{"compound": "α-cristobalite SiO2(101) with a single-silanol surface concentration of 4.9 × 10¹⁴ cm⁻²", "system": "reaction O-ZrI3* + NH3 → O-ZrI2(NH2)* + HI (co-reactant's ligand exchange; following O-H* + ZrI4 → O-ZrI3* + HI; the grafted Zr is bonded to one O and one OH of the surface), slab area 1.63 nm² per cell", "method": "HSE06-D3(BJ)//r2SCAN+rVV10", "remark": "not checked against measurements", "ΔE_ads of the pre-reaction complex (negative when bound) [eV]": -1.14, "final-state energy with the by-product desorbed, referenced to the isolated reactants [eV]": 1.02, "energy of reaction ΔEr at the most favourable site studied (reactants and products both separated) [eV]": 0.85, "energy change on going from infinitely separated reactants to surface-bound products, before any desorb [eV]": 0.38, "gaseous product desorption energy [eV]": 0.64}